Computed values

## CuAu-type MgIn
DFT (PBEsol) results
rise of pressure for each kelvin at fixed volume and 300 K by PBEsol: 3.44 MPa/K
adiabatic warming under pressure at 300 K by PBEsol: 12.9 K/GPa